First-principles data

Formula & Case & Theory & Remark & O 1s XPS binding energy shift (initial-state approximation) referenced to the mean of all O sites in the defect-free film [eV] & Initial-state O 1s core-level binding energy shift relative to the same atom in the defect-free structure [eV] \\
\hline
reduced-density amorphous InGaZnO$_{4}$ (ρ = 5.53 g cm⁻³) & O atom (bonded to 2 In and 1 Zn; 3.06 Å from the defect) at an O vacancy (charge 0; the missing O was bonded to 3 In and 1 Zn; nearest metals In at 1.7 Å, Zn at 2.0 Å, In at 2.5 Å, In at 2.9 Å and In at 2.9 Å) & DFT (r2SCAN) & not checked against measurements; a learned potential made the glass; with the core hole its sign may differ & -0.18 & 0.29 \\